Simulation summary

quartz (SiO₂) (#154), Ge_Si-Ge_Si pair, charge -1, spin 1/2, about C1 symmetry, nucleus: O with 1 Si at 1.59 Å and 1 Ge at 1.79 Å, 1.79 Å from the atom with the most spin
functional: r²SCAN on HSE06 geometries
remark: this charge is never the stable one
quadrupole coupling eQVzz/h of ¹⁷O: -5.48 MHz
net spin on the atom (in its Voronoi cell): 0.025 electrons

InGaZnO₄ (#10), Vac_In-Vac_O pair, Ga and Zn ordered in rows, charge 0, spin 1/2, on the In site with 6 O at a mean 2.19 Å and the O site with 3 In and 1 Zn at a mean 2.12 Å, about Cs symmetry, nucleus: O with 1 Zn at 2.02 Å and 2 In at 2.22 Å, with the most spin
functional: r²SCAN on HSE06 geometries
quadrupole coupling eQVzz/h of ¹⁷O: -12.3 MHz
net spin on the atom (in its Voronoi cell): 0.801 electrons

monoclinic HfO₂, point defect In_Hf, charge 0, spin 1/2, about C1 symmetry, nucleus: O with 2 Hf at 2.07 to 2.11 Å, 1 O at 2.33 Å and 1 In at 2.49 Å, with the most spin
functional: r²SCAN on HSE06 geometries
remark: a lower, rearranged state exists
quadrupole coupling eQVzz/h of ¹⁷O: -10.3 MHz
net spin on the atom (in its Voronoi cell): 0.566 electrons

α-Al₂O₃, point defect Vac_Al, charge -1, spin 1, about C1 symmetry, nucleus: O with 3 Al at 1.77 to 1.84 Å, 3.12 Å from the atom with the most spin
functional: r²SCAN on HSE06 geometries
remark: the sign means little, as η is near 1
quadrupole coupling eQVzz/h of ¹⁷O: -1.17 MHz

wurtzite ZnO (P63mc), Au on Zn's site, charge +2, spin 1/2, about Cs symmetry, nucleus: O with 3 Zn at 2.01 to 2.03 Å and 1 Au at 2.31 Å, with the most spin
functional: r²SCAN on HSE06 geometries
quadrupole coupling eQVzz/h of ¹⁷O: -6.48 MHz
net spin on the atom (in its Voronoi cell): 0.390 electrons

rutile (TiO₂), point defect F_O, charge 0, spin 1/2, about Cs symmetry, nucleus: O with 3 Ti at 1.88 to 2.02 Å, 2.02 Å from the atom with the most spin
functional: PBEsol on HSE06 geometries
remark: the sign means little, as η is near 1
quadrupole coupling eQVzz/h of ¹⁷O: 0.98 MHz

rutile GeO₂ (#136), F_O-Vac_Ge pair, charge -2, spin 1/2, about Cs symmetry, nucleus: O with 2 Ge at 1.77 to 1.78 Å, 2.79 Å from the atom with the most spin, mean of 2 alike
functional: r²SCAN on HSE06 geometries
remark: the sign means little, as η is near 1
quadrupole coupling eQVzz/h of ¹⁷O: -6.50 MHz

beta-Ga₂O₃ (#12), point defect Vac_O, charge +1, spin 1/2, on the O site with 3 Ga at a mean 1.91 Å, about Cs symmetry, nucleus: O with 3 Ga at 1.84 to 1.96 Å, 3.55 Å from the atom with the most spin, mean of 2 alike
functional: r²SCAN on HSE06 geometries
remark: this charge is never the stable one
quadrupole coupling eQVzz/h of ¹⁷O: 5.59 MHz
net spin on the atom (in its Voronoi cell): 0.014 electrons

monoclinic ZrO₂ (#14), point defect Ge_Zr, charge -1, spin 1/2, about C1 symmetry, nucleus: O with 1 Ge at 1.84 Å and 2 Zr at 2.10 to 2.17 Å, 1.84 Å from the atom with the most spin
functional: r²SCAN on HSE06 geometries
remark: this charge is never the stable one
quadrupole coupling eQVzz/h of ¹⁷O: -4.51 MHz
net spin on the atom (in its Voronoi cell): 0.077 electrons

ordered Hf₀.₅Zr₀.₅O₂ (#7), point defect N_O, polar orthorhombic phase, Hf and Zr in alternate (001) planes, charge +2, spin 1/2, on the O site with 2 Hf and 1 Zr at a mean 2.11 Å, about C1 symmetry, nucleus: O with 2 Zr at 2.05 to 2.16 Å and 1 Hf at 2.10 Å, 2.57 Å from the atom with the most spin
functional: r²SCAN on HSE06 geometries
quadrupole coupling eQVzz/h of ¹⁷O: 1.58 MHz
net spin on the atom (in its Voronoi cell): 0.037 electrons

bixbyite In₂O₃ (#206), N_O-Si_In pair, charge +1, spin 1/2, on the In site with 6 O at a mean 2.19 Å, about C1 symmetry, nucleus: O with 1 Si at 1.68 Å and 2 In at 2.47 to 2.48 Å, 2.74 Å from the atom with the most spin
functional: r²SCAN on HSE06 geometries
remark: this charge is never the stable one
quadrupole coupling eQVzz/h of ¹⁷O: -4.49 MHz
net spin on the atom (in its Voronoi cell): 0.041 electrons

zircon-type HfSiO₄, point defect N_O, charge +3, spin 1, about C1 symmetry, nucleus: O with 1 N at 1.29 Å, 1 Si at 1.77 Å and 1 Hf at 2.68 Å, 1.29 Å from the atom with the most spin
functional: r²SCAN on HSE06 geometries
remark: this charge is never the stable one; a lower, rearranged state exists
quadrupole coupling eQVzz/h of ¹⁷O: -9.78 MHz
net spin on the atom (in its Voronoi cell): 0.301 electrons